DFT results

Sc6ZrS8 (Fm-3m) | DFT-LDA | density of electronic states g(E) within roughly 0.4 eV on either side of the Fermi level 0.497 states/eV per atom
MnFe6Ga6 (Immm), Mn_Ga[0] (6-fold site), 26 atoms per supercell | DFT (PBEsol) | density of electronic states g(E) within roughly 0.4 eV on either side of the Fermi level 0.611 states/eV per atom | near-EF spin polarization -11.82 % | total magnetic moment per cell 32.01 μ_B | largest local magnetic moment (spin contribution) 3.520 μ_B
Mg3YPd4 (P4/mmm) | SCAN | density of electronic states g(E) within roughly 0.4 eV on either side of the Fermi level 0.370 states/eV per atom
CoCuAl2 (Fm-3m), Ni substituting for Cu, 1 in 8 | BEEF-vdW | density of electronic states g(E) within roughly 0.4 eV on either side of the Fermi level 0.544 states/eV per atom